First-principles data

GdInCl6 (space group C2) by r²SCAN+rVV10 => effective mass of holes within the layers 7.2 mₑ, hole density-of-states effective mass 3.0 mₑ, VB effective density of states at 300 K 1.3e+20 cm⁻³, energy separation to the next valence band of the same spin 0.10 eV, separation of the valence-band edges of the two spin channels 0.10 eV
Ta6V7 (space group R-3m) by r²SCAN => Bader volume averaged over Ta sites 18.3 Å³, Bader volume averaged over V sites 13.2 Å³